HSE06 run on baddeleyite-type hafnium oxide, In–S defect pair (In(Hf)–S(O)), charge 0, spin 1/2, on the O site with 3 Hf at a mean 2.08 Å, about C1 symmetry, nucleus: Hf with 7 O at 2.07 to 2.24 Å and 1 S at 2.82 Å, 2.82 Å from the atom with the most spin (remark: this charge is never the stable one; the isotropic part lacks core polarization) finished: ¹⁷⁷Hf principal hyperfine coupling constant (smallest in magnitude) = -11.9 MHz, principal component of A(¹⁷⁷Hf) with the second-largest magnitude = -12.9 MHz, ¹⁷⁷Hf A-tensor eigenvalue of largest magnitude = -13.1 MHz
HSE06 run on HZO in Pc, no. 7, La–vacancy defect pair (La(Hf)–V(O)), polar orthorhombic phase, Hf and Zr in alternate (001) planes, charge -2, spin 1/2, on the O site with 2 Hf and 1 Zr at a mean 2.11 Å, about C1 symmetry, nucleus: Hf with 6 O at 2.06 to 2.27 Å, 3.36 Å from the atom with the most spin (remark: hardly checked against measurements for such a metal; the isotropic part lacks core polarization) finished: ¹⁷⁷Hf principal hyperfine coupling constant (smallest in magnitude) = -20.0 MHz, principal component of A(¹⁷⁷Hf) with the second-largest magnitude = -25.3 MHz, ¹⁷⁷Hf A-tensor eigenvalue of largest magnitude = -29.0 MHz